DFT results

Formula & Space group & System & Functional & Conduction band minimum below the vacuum level [eV] \\
\hline
Hf4TiSSe9 & Cm & sheet, 1 layer & HSE06+D3 & 5.02 \\
In2Ga3AsSb4 & R3m, No. 160 & (11-20) slab, 6.6 Å thick film & r²SCAN & 4.47 \\
B2PSb & R3m, No. 160 & (11-20) slab, 6.9 Å thick film & r²SCAN & 4.69 \\
CuSiAsS & R3m, No. 160 & (11-20) slab, 7.5 Å thick film & r2SCAN+SOC & 4.70 \\
MgCd2SSe2 & Immm & (010) surface, 11.0 Å film & r²SCAN & 4.38 \\
Na2H6PtO6 & P-3 & sheet, 2 layers & TASK & 1.05 \\
Cd6Se5Te & P31m, No. 157 & (10-10) slab, 13.1 Å thick film & N12 & 4.14 \\
HgZnS2 & - & (100)-cut slab, film thickness ~10 Å, plane indexed on the ordered lattice, Se replacing the outermost S atoms & PBEsol+D3 & 4.23 \\
AgInP2Se6 & P-31c & sheet, 1 layer & mBEEF & 4.38 \\
FrGaS2 & C2/c, No. 15 & (001) slab, 5.4 Å thick film & PBEsol & 2.07 \\
Ba2NiF6 & - & (0001)-cut slab, film thickness ~9 Å, plane indexed on the ordered lattice, Sr replacing the outermost Ba atoms & HISS & 0.66 \\
SrAuP & Cmc21, No. 36 & (010) slab, 11.5 Å thick film & HSE06 & 3.68 \\